Simulation summary

We ran DFT-PBEsol on TiIn7 (space group Fm-3m, no. 225) and found that its density of states within about 0.2 eV of the Fermi energy is 0.698 states/eV per atom, its single-crystal elastic constant C11 is 73.85 GPa and its single-crystal elastic constant C12 is 49.83 GPa.